triclinic CaBr2Cl2 (P-1) | PBE0 | calculated E_gap 4.31 eV